Simulation summary

r2SCAN+rVV10 gives CaBi4S7 [Cm] (remark: has imaginary modes) a softest phonon mode frequency (negative if unstable) of -13 cm⁻¹, a high-frequency edge of the phonon DOS of 312 cm⁻¹ and a highest LO phonon frequency at Γ of 312 cm⁻¹.

DFT (r2SCAN) predicts that forsterite (magnesium orthosilicate) (300 K) has a median group velocity of heat-carrying phonons along the direction of highest thermal conductivity of 3.9 km/s and a median relaxation time of heat-carrying phonons along the highest-κ direction of 5.4 ps.

DFT (r2SCAN) predicts that Na<sub>4</sub>P<sub>3</sub> [Cmcm] (300 K) has a 100 × F<sub>cubic</sub>/F<sub>harmonic</sub> at classical thermal displacements of 26, a four-phonon scattering as a percentage of all scattering of heat-carrying phonons of 12 and a Wigner coherence term as a percentage of total κ<sub>L</sub> of 17.

HSE06 + SOC predicts that holes in Cu<sub>2</sub>B<sub>2</sub>Se<sub>3</sub>S [C2] has a maximum power factor divided by relaxation time at 300 K with a Seebeck coefficient magnitude of at least 100 μV/K of 4.3 ×10¹⁰ W/(m K² s) and a maximum power factor divided by relaxation time at 600 K with a Seebeck coefficient magnitude of at least 100 μV/K of 23 ×10¹⁰ W/(m K² s).

DFT (r2SCAN) gives Sn<sub>2</sub>GeSi [I-42d] a single-axis rms displacement u<sub>rms</sub> (Sn, 298 K) of 0.097 Å, a single-axis rms displacement u<sub>rms</sub> (Ge, 298 K) of 0.098 Å and a single-axis rms displacement u<sub>rms</sub> (Si, 298 K) of 0.097 Å.

HSE06 + SOC predicts that electrons in CdMg<sub>3</sub>O<sub>4</sub> [Pmn2<sub>1</sub>] has a thermopower S with 1e+18 carriers/cm³ at 600 K of -448 μV K⁻¹, a thermopower S with 1e+19 carriers/cm³ at 600 K of -254 μV K⁻¹ and a thermopower S with 1e+20 carriers/cm³ at 600 K of -94 μV K⁻¹.

DFT (r2SCAN) predicts that Ag<sub>4</sub>BaSe<sub>3</sub> [Cmcm] has a vibrational frequency with the highest IR intensity of 84 cm⁻¹, an integrated molar absorption coefficient of the strongest IR band of 287 km/mol, an infrared intensity sum of 1160 km/mol and a maximum polar-mode LO frequency ω<sub>LO</sub> of 196 cm⁻¹.

PBEsol + SOC gives In<sub>3</sub>Au<sub>2</sub>RhY<sub>3</sub> [P-62m] a total e–ph coupling constant of 0.48, a relative contribution of the three lowest phonon branches to λ of 42 %, a critical temperature for superconductivity of 0.46 K, an anisotropic superconducting transition temperature of 0.84 K, a McMillan T<sub>c</sub> of 0.57 K and a Tc (Allen-Dynes) of 0.58 K.

DFT (r2SCAN) predicts that LiKS [P4/nmm] (remark: without LO-TO splitting) has a highest Γ-point phonon frequency of 408 cm⁻¹.

DFT (r2SCAN) predicts that PtNiSi<sub>2</sub> [P2<sub>1</sub>/m] has a cell volume per atom of 14 Å³ per atom.

DFT (r2SCAN) predicts that Cu<sub>3</sub>NaF<sub>7</sub> [C2/c] (300 K) has a median group velocity of heat-carrying phonons along the direction of highest thermal conductivity of 1.8 km/s and a median relaxation time of heat-carrying phonons along the highest-κ direction of 1.7 ps.

DFT (r2SCAN) gives TiPdTeO<sub>6</sub> [P-31c] an averaged Pd self-IFC of 149 N/m, an averaged Ti self-IFC of 324 N/m, an averaged Te self-IFC of 693 N/m and an averaged O self-IFC of 228 N/m.

DFT (r2SCAN) predicts that CaIrTeO6 [P-31c] has a single-axis rms displacement u<sub>rms</sub> (Ca, 298 K) of 0.082 Å, a single-axis rms displacement u<sub>rms</sub> (Ir, 298 K) of 0.061 Å, a single-axis rms displacement u<sub>rms</sub> (Te, 298 K) of 0.063 Å and a single-axis rms displacement u<sub>rms</sub> (O, 298 K) of 0.085 Å.

r2SCAN + SOC predicts that holes in lithium tantalate [P2<sub>1</sub>3] has a thermopower S with 1e+18 carriers/cm³ at 300 K of 800 μV K⁻¹, a thermopower S with 1e+19 carriers/cm³ at 300 K of 602 μV K⁻¹, a thermopower S with 1e+20 carriers/cm³ at 300 K of 404 μV K⁻¹ and a thermopower S with 1e+21 carriers/cm³ at 300 K of 212 μV K⁻¹.

r2SCAN+U predicts that SrV2O(PO4)2 [Pnma] has a high-frequency edge of the phonon DOS of 1243 cm⁻¹, a highest LO phonon frequency at Γ of 1243 cm⁻¹, a phonon band center of 467 cm⁻¹, a Debye temperature from the mean lattice vibrational frequency of 896 K, a largest frequency gap in the phonon band structure of 286 cm⁻¹ and a zero-point energy (ZPE) of 86.9 meV per atom.

r2SCAN+rVV10 predicts that Rb5NpO5 [C2/m] has a magnitude of the spin contribution to the neptunium magnetic moment in the presence of SOC of 0.94 μ_B.